Computed values

According to r2SCAN with HSE06 band edges, the Hf self-interstitial in triclinic HfZrO4 [P-1] (in the growth limit that most favours this defect) (remark: further charges may be stable) has a midgap formation energy of 0.51 eV.
According to r2SCAN+rVV10 with HSE06 band edges, a substitutional F impurity at the S site in orthorhombic Cd2ZnSe2S [Cmc2_1] has a trap level Et − Ev (1−/1+) of 1.76 eV and a trap depth Ec − Et (1−/1+) of 0.27 eV.
At the HSE06 level, interstitial Te in LaSb3Te6 [P21/m] (remark: further charges may be stable) shows a trap level Et − Ev (0/2+) of 0.10 eV and a trap depth Ec − Et (0/2+) of 0.73 eV.
According to HSE06, Ta on Hf's site in rutile HfO2 [P42/mnm] has a trap level Et − Ev (3−/2−) of 5.40 eV and a trap depth Ec − Et (3−/2−) of 0.24 eV.